cubic ZrVW$_{4}$ in F$\bar{4}$3m (at the lattice parameters of ZrNbW$_{4}$) was studied in DFT-r2SCAN, where its mean distance to the nearest neighbour equals 2.821 Å and its mean distance from the V site to its 16 nearest neighbours equals 3.166 Å. Within DFT-r2SCAN, cubic LaYGaZn in F$\bar{4}$3m (at the lattice parameters of LaYGaAl) is found to have a mean distance to the nearest neighbour of 3.196 Å and a mean distance from the Zn site to its 8 nearest neighbours of 3.196 Å. Within DFT-PBEsol, rhombohedral In$_{7}$As$_{2}$Sb$_{5}$ in R3m (uniaxial ε_[11$\bar{2}$0] = +1.5%, ε$_{⊥}$ = 0) is found to have a mean distance to the nearest neighbour of 2.750 Å, a shortest distance from Sb to its first shell of neighbours of 2.806 Å and a longest distance from Sb to its first shell of neighbours of 2.843 Å. trigonal NbWTiC$_{3}$ in P3m1 (at the lattice parameters of NbWSiC$_{3}$) was studied in DFT-r2SCAN, where its mean distance to the nearest neighbour equals 1.988 Å and its mean distance from the Ti site to its 4 nearest neighbours equals 1.998 Å. Within DFT-r2SCAN, ordered In<sub>0.2</sub>Ga<sub>0.2</sub>Al<sub>0.6</sub>P in Imm2, orthorhombic (+1% equibiaxial strain in (001), other strain components zero) is found to have a mean distance to the nearest neighbour of 2.406 Å, a shortest distance from P to its first shell of neighbours of 2.386 Å and a longest distance from P to its first shell of neighbours of 2.537 Å. trigonal Ga$_{5}$Al$_{3}$P$_{8}$ in P3m1 (at the lattice parameters of Ga$_{5}$Al$_{3}$As$_{8}$) was studied in DFT-r2SCAN, where its mean distance to the nearest neighbour equals 2.452 Å and its mean distance from the P site to its 4 nearest neighbours equals 2.456 Å. monoclinic GeTiO$_{4}$ in P2$_{1}$/c (at the lattice parameters of GeSiO$_{4}$) was studied in DFT-r2SCAN, where its mean distance to the nearest neighbour equals 1.817 Å and its mean distance from the Ti site to its 6 nearest neighbours equals 1.875 Å. Within DFT-r2SCAN, trigonal Ti$_{3}$Ta$_{3}$C$_{2}$N$_{4}$ in P3m1 (at the lattice parameters of Ti$_{3}$V$_{3}$C$_{2}$N$_{4}$) is found to have a mean distance to the nearest neighbour of 2.073 Å and a mean distance from the Ta site to its 6 nearest neighbours of 2.129 Å.